Q: What does r2SCAN meta-GGA give for CaTcO3 in Pm-3m?
A: The ρ_calc is 5.14 g/cm^3, the decomposition energy (negative if stable) is 120 meV per atom and the cohesive energy E_c is 5.69 eV/atom.

Task: estimate the r2SCAN+rVV10 result for Rb2NaAu3As2 in R3m.
Answer: E_form -0.49 eV/atom

Task: estimate the r2SCANh result for Fr2SiS3 in P4_2/m.
Answer: computed direct band gap 3.64 eV, ρ_calc 4.22 g/cm^3 and decomposition energy (negative if stable) 25 meV per atom

Q: What does r2SCAN meta-GGA give for Na2AgI4 in P1?
A: The magnetic moment is 0.00 μB/atom.